At the r2SCAN+U shifted to the HSE06 gap level, CoZnGeO$_4$ in P4$_1$22, no. 91 shows an optical absorption edge at 1 μm⁻¹ (direct transitions only) of 4.15 eV, a calculated excess of the optical onset over the energy gap of 1.06 eV, an optical absorption edge at 10 μm⁻¹ (direct transitions only) of 4.73 eV, an α$_{direct}$ at λ = 589 nm of 0.00 per μm and a maximum theoretical PV efficiency for a 0.5-micrometer-thick absorber (direct absorption only) of 0.5 %. According to r2SCAN shifted to the HSE06 gap, SrRb$_2$P$_2$O$_6$ in C2/m, no. 12 has an optical absorption edge at 1 μm⁻¹ (direct transitions only) of 6.83 eV, a calculated excess of the optical onset over the energy gap of 0.64 eV, an optical absorption edge at 10 μm⁻¹ (direct transitions only) of 7.45 eV, an α$_{direct}$ at λ = 589 nm of 0.00 per μm and a maximum theoretical PV efficiency for a 0.5-micrometer-thick absorber (direct absorption only) of 0.0 %. According to r2SCAN shifted to the HSE06 gap, Na2Sc2TcO6 in C2/m has an optical absorption edge at 1 μm⁻¹ (direct transitions only) of 3.75 eV, a calculated excess of the optical onset over the energy gap of 0.24 eV, an optical absorption edge at 10 μm⁻¹ (direct transitions only) of 5.09 eV, an α$_{direct}$ at λ = 589 nm of 0.00 per μm and a maximum theoretical PV efficiency for a 0.5-micrometer-thick absorber (direct absorption only) of 0.5 %. At the r2SCAN+rVV10 shifted to the HSE06 gap level, GaTlI$_4$ in P2$_1$/c, no. 14 shows an optical absorption edge at 1 μm⁻¹ (direct transitions only) of 3.55 eV, a calculated excess of the optical onset over the energy gap of 0.13 eV, an optical absorption edge at 10 μm⁻¹ (direct transitions only) of 3.86 eV, an α$_{direct}$ at λ = 589 nm of 0.00 per μm and a maximum theoretical PV efficiency for a 0.5-micrometer-thick absorber (direct absorption only) of 1.1 %.